{"formula": "Sc4SnC2Se", "sg": "P-6m2", "xc": "MACE-MPA-0 (machine-learned potential)", "bulk modulus K [GPa]": 93}
{"formula": "RbLiMoO4", "sg": "I-4", "xc": "DFT-PBEsol", "bulk modulus K [GPa]": 21}
{"formula": "monoclinic silver magnesium indium selenide (AgMgInSe3)", "sg": "Cm, monoclinic", "xc": "PET-OMat-S (machine-learned potential)", "bulk modulus K [GPa]": 43}
{"formula": "rhombohedral Sn3Te5Se", "sg": "R3, rhombohedral", "xc": "DFT (LDA)", "bulk modulus K [GPa]": 54}
{"formula": "ScAuO2", "sg": "R-3m", "xc": "DFT-PBEsol", "bulk modulus K [GPa]": 150}
{"formula": "hexagonal yttrium zinc phosphide (YZnP)", "sg": "P-6m2, hexagonal", "xc": "SevenNet-0 (machine-learned potential)", "bulk modulus K [GPa]": 74}
{"formula": "monoclinic Hf2Pt2S2Te5Se", "sg": "Cm, monoclinic", "xc": "DFT-PBEsol", "bulk modulus K [GPa]": 43}
{"formula": "Ti4Ir", "sg": "I4/m", "xc": "MACE-MPA-0 (machine-learned potential)", "bulk modulus K [GPa]": 161}
{"formula": "cubic LiRhIn2 intermetallic", "sg": "Fm-3m, cubic", "xc": "DFT-PBEsol", "bulk modulus K [GPa]": 105}
{"formula": "cubic In4LaY intermetallic", "sg": "F-43m, cubic", "xc": "DFT-PBEsol", "bulk modulus K [GPa]": 65}
{"formula": "SnHfO3", "sg": "R3m", "xc": "DFT (r2SCAN)", "bulk modulus K [GPa]": 136}
{"formula": "hexagonal AgGeSb", "sg": "P6_3mc, hexagonal", "xc": "DFT (LDA)", "bulk modulus K [GPa]": 73}
{"formula": "orthorhombic Li3SbSe2Te2", "sg": "Cmm2, orthorhombic", "xc": "HISS", "bulk modulus K [GPa]": 7}
{"formula": "trigonal Zn2SCl2", "sg": "P-3m1, trigonal", "xc": "PET-OMat-S+D3(BJ) (machine-learned potential)", "bulk modulus K [GPa]": 39}
{"formula": "cubic potassium tin hydride (K2SnH6)", "sg": "Fm-3m, cubic", "xc": "DFT-PBEsol", "bulk modulus K [GPa]": 16}
{"formula": "tetragonal yttrium titanium nitride (YTiN)", "sg": "P4/nmm, tetragonal", "xc": "MACE-MPA-0 (machine-learned potential)", "bulk modulus K [GPa]": 137}
{"formula": "SrHfPt2", "sg": "P4/mmm", "xc": "hybrid DFT (HSE06)", "bulk modulus K [GPa]": 96}
{"formula": "monoclinic SnPtS2Te2", "sg": "P2/m, monoclinic", "xc": "rVV10", "remark": "doubtful: it relaxed to a cell whose proportions differ from the given one's by over 8%", "bulk modulus K [GPa]": 39}
{"formula": "trigonal LuBiO2S", "sg": "P3m1, trigonal", "xc": "PET-OMAD-S (machine-learned potential)", "bulk modulus K [GPa]": 100}
{"formula": "LiHfCu4", "sg": "F-43m", "xc": "PET-OMAD-S (machine-learned potential)", "bulk modulus K [GPa]": 120}
{"formula": "trigonal SrSnTeO6", "sg": "P312, trigonal", "xc": "PBE0-1/3", "bulk modulus K [GPa]": 103}
{"formula": "orthorhombic TaNb2AsP2", "sg": "Imm2, orthorhombic", "xc": "DFT-PBEsol", "bulk modulus K [GPa]": 199}
{"formula": "trigonal Hf2TiSiC4", "sg": "P3m1, trigonal", "xc": "MACE-MPA-0+D3(BJ) (machine-learned potential)", "remark": "doubtful: it relaxed to a cell whose proportions differ from the given one's by over 8%", "bulk modulus K [GPa]": 153}
{"formula": "tetragonal potassium thallium bromide (KTlBr2)", "sg": "P4/mmm, tetragonal", "xc": "DFT-PBEsol", "bulk modulus K [GPa]": 18}